Simulation summary

Compound; Symmetry; Case; Theory; Result
V2In; I4/mmm, no. 139; -; HSE06; calculated energy band gap 0.00 eV
CuAl2AsS2; I-4m2, no. 119; fixed CuAl2AsSe2 cell; PBEsol; minimum optical phonon frequency ω_min at the Γ point (imaginary modes negative) 71.19 cm^-1
ordered Mg0.8Zn0.2O; I4/m, no. 87; under biaxial strain of +1% in the (100) plane; HSE06; calculated energy band gap 5.11 eV
ordered Mg0.5Zn1.5Pd; P6/mmm, no. 191; -; PET-OMAD-S (machine-learned potential); "Hill shear modulus 41.90 GPa; polycrystalline Young's modulus (Hill) 111.4 GPa; single-crystal elastic constant C11 142.9 GPa; single-crystal elastic constant C12 80.17 GPa; single-crystal elastic constant C13 79.23 GPa; single-crystal elastic constant C33 238.0 GPa"